Computed values

Task: estimate the optB88-vdW result for InB3N4 (Amm2).
Answer: volume 9.9 Å³ per atom